According to r²SCAN, tetragonal PaPt₅Al (space group P4/mmm, tetragonal) has a net magnetic moment μ of 0.0 μB/atom.
At the r²SCAN level, tetragonal Mo₁₃Sn₂ (space group I4/mmm, tetragonal) shows a calculated energy gap of 0.0 eV.
At the HSE06 level, cubic hafnium vanadate (HfV₂O₇) (space group Pa3̄, cubic) shows a minimum anti-site pair energy of 3.04 eV.
At the r²SCAN level, monoclinic MoRe₇Al₄ (space group P2/m, monoclinic) shows a formation enthalpy of -0.3 eV per atom.
At the r²SCAN level, tetragonal CuAlSi₂N₄ (space group I4̄, tetragonal) shows a high-frequency dielectric constant ε∞ (r2SCAN) of 5.20.
At the r2SCAN+U level, orthorhombic Co₈WO₄(SO₄)₇ (space group Cmm2, orthorhombic) shows a shear modulus of elasticity of 40 GPa and a modulus of elasticity of 101 GPa.
At the r²SCAN level, a neutral O vacancy in Cu2AlO4 (space group Fd-3m) shows a ΔM_tot per vacancy of -2 Bohr magnetons.
According to the study of adsorption in HSE06+D4 (starting from r2SCAN's structures), the chalcopyrite TlCuS₂ (102) surface (space group I4̄2d, tetragonal) has a ΔE_ads of H (HSE06-D4) of -0.37 eV.
At the r²SCAN level, the hexagonal Mn₂Ni₃Si (202̄3) surface (space group P6₃/mmc, hexagonal) shows an E_surf of 2.2 J m-2.
At the r²SCAN level, triclinic Cd₃SnSF₆ (space group P1, triclinic) shows a net magnetic moment μ of 0.0 μB/atom.
At the HSE06 level, tetragonal RaBa(O₂)₂ (space group P4/nmm, tetragonal) shows a calculated min. direct gap of 3.92 eV.
According to r²SCAN, Pt2As (space group I4/mmm) has a volume of 17 Å^3/atom.
According to r²SCAN, trigonal Ti₂CrOs₃ (space group P3̄m1, trigonal) has a formation enthalpy of -0.5 eV per atom.
At the r2SCAN+rVV10 level, the monoclinic PbCdBr₄ (011) surface (space group P2/c, monoclinic) shows an E_surf of 0.3 J m-2.
According to r2SCAN+rVV10, rhombohedral Hg₅Se₄S (space group R3m, rhombohedral) has a net magnetic moment μ of 0.0 μB/atom.
At the RPBE level, tetragonal Tl₂Ag₂HfTe₄ (space group P4₂/mcm, tetragonal) (compare: mixture) shows a V0 (RPBE) of 38.09 Å^3/atom and an energy of formation E_f at the RPBE level of -0.471 eV per atom.